Calculations on As2 Ge1 S2 Te2 (#44) (at 1 GPa) with LDA yield a mean atomic volume of 23.0 Å^3/atom.
With GGA-PBE, we obtain for wurtzite magnesium telluride a lowest optical-branch frequency at the BZ center (negative for an imaginary mode) of 39.68 cm^-1 and an orientationally averaged electronic relative permittivity εr,∞ of 5.496.